Computed values

According to DFT (PBEsol), Hf2CS (space group R3m) (remark: doubtful) has a resistivity ρ at 300 K of 32 μΩ·cm.

At the DFT (PBEsol) level, LaRuGa5 (space group P4/mmm) shows a resistivity ρ at 300 K of 22 μΩ·cm.

At the DFT (PBEsol) level, HfTa2Ti3N6 (space group P-6m2) shows a resistivity ρ at 300 K of 46 μΩ·cm.

According to DFT (r2SCAN), TaMoAs2 (tantalum molybdenum arsenide) (space group Imm2, no. 44) (+2% biaxial strain in (100), no Poisson relaxation) has a resistivity ρ at 300 K of 31 μΩ·cm.